BaBO3 in P1 by r²SCAN => theoretical band gap Eg 4.2 eV
CdCu2GeS2Te2 in #42, on the lattice of Cu2CdSnS2Te2 by HSE => theoretical band gap Eg 0.6 eV
AlPdAu6 in I4/mmm, on the lattice of MgPdAu6 by GGA-PBEsol => theoretical band gap Eg 0.0 eV
AuLaPt2 in #12 by WC => theoretical band gap Eg 0.0 eV
Rb4TeSe in P4/mmm by vdW-DF-cx => theoretical band gap Eg 1.9 eV
ordered In0.25Al0.75P0.5Sb0.5 in #160, +1.5% biaxial strain in the (0001) plane, other dimensions held by HSE => theoretical band gap Eg 1.1 eV
ordered Hg0.25Cd0.75S0.5Te0.5 in #156 by SCAN => theoretical band gap Eg 0.0 eV
Cu3Au-type Ir3V, +1.5% uniaxial strain along [001] by optB88-vdW => theoretical band gap Eg 0.0 eV